DFT results

| compound | system | method | remark | result |
|---|---|---|---|---|
| clean GaAs (111)B substrate with the (2×2) surface structure | neutral N atom on As's site, 1.66 nm² surface cell | r²SCAN+rVV10 | - | mean length of the N atom's bonds to the host (in an adatom's place) 1.91 Å; mean length of the N atom's bonds to the host (in the top atomic layer (a site that bears an adatom)) 2.06 Å; mean length of the N atom's bonds to the host (in the top atomic layer (a threefold site)) 1.90 Å; mean length of the N atom's bonds to the host (in the third atomic layer) 2.04 Å; mean length of the N atom's bonds to the host (in the fifth atomic layer) 2.06 Å |
| H/Si(001)-(2×1) with ε∥ = −1.5% | neutral N atom on Si's site, 2.29 nm² surface cell | r²SCAN+rVV10 | includes a rearrangement of the surface; the dopant has lost some of that site's bonds | mean length of the N atom's bonds to the host (in the second atomic layer) 1.80 Å |